With TASK, we obtain for KSrBi (P4/nmm) a calculated smallest valence-to-conduction band gap at the same k-point of 2.616 eV. Calculations on Cs4Te3Se (#6) with LDA yield a calculated band gap of 0.9 eV. With BLYP, we obtain for B20 cobalt monosilicide (#198) (remark: doubtful: it includes the strain energy of another functional's geometry) an E_f of -0.2 eV per atom. In the lab, CoSi (P213) shows a formation enthalpy of -100.4 kJ/mol (298 K). Calculations on Ba2HfO4 (#139) (external pressure of 15 GPa) with r2SCAN (remark: doubtful: two programs disagree under PBEsol) yield a calculated band gap of 3.7 eV. With PBEsol, we obtain for Y4IrTe3 (#65) (ordered variant in Imma) (remark: doubtful: a label or description may not fit the structure that was computed) a density of states within about 0.4 eV of the Fermi energy of 0.613 states/eV per atom and a total energy with respect to the Cmmm-ordered phase of 0.001 meV/atom. With N12, we obtain for Hf2Zr2Al3 (#191) ((0001) in-plane biaxial strain of +2%) a calculated band gap of 0.0 eV. With TM, we obtain for HfPtSnS6 (#8) a calculated smallest valence-to-conduction band gap at the same k-point of 1.499 eV. With MS2, we obtain for La2ScAlO6 (#148) a calculated band gap of 4.7 eV. Calculations on CoMnVS4 (#8) (spin spiral, turn angle 120°) with AM05 yield a calculated band gap of 0.0 eV. With r2SCAN, we obtain for Ga5P2AsSb2 (#44) a volume of 24 Å3/atom. Calculations on Cu4Cd2HfSnS8 (Amm2) (+1.6% uniaxial strain along [100], other dimensions held) with PBEsol yield a ΔE vs. the undeformed cell of 1.698 meV/atom and a σ (uniaxial, tension positive) of 1.829 GPa. Calculations on PtAu3Pd3Al (C2/c) with r2SCAN yield a K0 of 181 GPa. Calculations on CrIrTe (#63) (external pressure of 6 GPa) with optB88-vdW yield a calculated band gap of 0.0 eV. Calculations on Al4GaSb5 (I-4) with mBJ yield a mh* (harmonic average over directions) of 0.206 m_e. Calculations on Ba2SbBr (#166) with rSCAN yield a calculated smallest valence-to-conduction band gap at the same k-point of 1.262 eV. With GW (G0W0 from r²SCAN), we obtain for AsS2 (#12) (uniaxial ε_[010] = +2%, ε⊥ = 0) a calculated smallest valence-to-conduction band gap at the same k-point of 2.239 eV. With r2SCAN, we obtain for La2Pt8NiPd (#191) (+2% (10-10) biaxial strain, out-of-plane dimension fixed) a density of states within about 0.4 eV of the Fermi energy of 0.716 states/eV per atom, a ΔE vs. the undeformed cell of 18.25 meV/atom and a mean in-plane normal stress in the tension-positive convention of 7.523 GPa. Calculations on Co4RhNiAl6 (Imm2) with r2SCAN yield a magnetic moment per atom of 0.2 Bohr magnetons per atom. Calculations on Nb2CoAl4 (#8) with HSE12s yield a calculated band gap of 0.0 eV. Calculations on Pb2SnTi3O9 (#123) (external pressure of 2 GPa) with r2SCAN yield a unit-cell edge length a of 3.920 Å, a unit-cell edge length c of 11.76 Å, a ρ of 7.543 g/cm³, a nearest-neighbor distance averaged over all atoms of 2.119 Å, a smallest first-neighbour distance of titanium of 1.947 Å and a maximum first-shell Ti–neighbour separation r_max of 1.967 Å. With MACE-MPA-0 (machine-learned potential), we obtain for Ti5Mo4Ni (#123) a c44 of 8.13 GPa, an isotropic Poisson ratio (VRH) of 0.432, a polycrystalline longitudinal sound velocity of 4.601 km s⁻¹, a transverse elastic wave velocity in the polycrystal of 1.593 km s⁻¹ and a θD from elastic constants of 216.3 K. Calculations on In5Ga3P4As4 (#8) ((010) in-plane biaxial strain of +1%) with PBEsol yield a ΔE vs. the undeformed cell of 1.955 meV/atom and a mean in-plane normal stress in the tension-positive convention of 1.315 GPa. Calculations on InGa3Al2N6 (#146) (-3% (11-20) biaxial strain, out-of-plane dimension fixed) with HSE06@PBE yield a calculated band gap of 3.6 eV. Calculations on CuFe2Se4 (#12) with HSE06 yield a magnetic moment per atom of 0.7 Bohr magnetons per atom.